First-principles data

## cubic Sc₂O₃ [#206], nitrogen substitutional on oxygen next to an aluminum substitutional on scandium, charge +4, C1 symmetry, local vibrational mode: the 5th highest of 6 found about its light atoms, mostly of atoms other than the defect's N and Al
r2SCAN results
remark: may lie within the host's longitudinal optical band
normalized kinetic energy distribution (KED) weight in the mode for a neighboring O atom 1.75 Å away from the defect's Al: 0.32
proportion of the vibrational mode's kinetic energy carried by an O neighbour 1.74 Å away from the Al of the defect (greater share of 2 such neighbours): 0.26
fraction of the mode's kinetic energy localized on the defect's Al atom: 0.05
mode kinetic energy fraction on O at 1.74 Å from the defect Al atom (lower value of 2 such neighbors): 0.03
fraction of the mode's kinetic energy on a nearby O atom: 0.02

## zinc- and titanium-codoped wurtzite GaN, with 16.7% and 16.7% of cation sites occupied, respectively, (0001) film at +2% biaxial strain, one quasi-random Ga32Zn8Ti8N48 cell, lowest unconstrained path found for polarization reversal in 48 formula units
r2SCAN+rVV10 results
transition-state volume per cation: 23.96 Å3
c/a ratio at the transition state: 1.577
calculated Eg (at the transition state): 1.3 eV